{"compound": "tetragonal Nb2WGe2", "space_group": "P4/mbm, no. 127", "method": "MACE-MPA-0 (machine-learned potential)", "single-crystal elastic constant C44 [GPa]": 119.6, "highest Γ-point phonon frequency of the simulation cell [cm⁻¹]": 270.7, "νH": 0.305, "polycrystalline longitudinal sound velocity [km s⁻¹]": 5.523, "polycrystalline transverse sound velocity [km s⁻¹]": 2.924, "Debye temperature from elastic constants [K]": 386.4}
{"compound": "tetragonal Au6AgIn2", "space_group": "P4_2/mnm, no. 136", "method": "PET-OMAD-S (machine-learned potential)", "single-crystal elastic constant C44 [GPa]": 21.67, "νH": 0.427, "polycrystalline longitudinal sound velocity [km s⁻¹]": 3.075, "polycrystalline transverse sound velocity [km s⁻¹]": 1.099, "Debye temperature from elastic constants [K]": 142.5}